{"compound": "Mn5SeTe4", "space_group": "I-4m2", "method": "DFT (PBEsol)", "remark": "not the ground state", "formation energy per atom [eV atom⁻¹]": 0.10}
{"compound": "Cr2ZrSe8", "space_group": "P-3m1", "method": "r²SCAN+rVV10", "remark": "doubtful: it includes the strain energy of another functional's geometry", "formation energy per atom [eV atom⁻¹]": -0.24}